Calculated properties

GeScSbSe2Te2 (I-4m2), -2.4% uniaxial strain along [001]; DFT (r2SCAN); lattice constant a 5.781 Å; c 11.52 Å; mass density 5.629 g/cm3; mean nearest-neighbour (NN) spacing 2.790 Å; distance from selenium to the closest atom in its first coordination shell 2.726 Å; longest Se–neighbour distance in the first coordination sphere 2.894 Å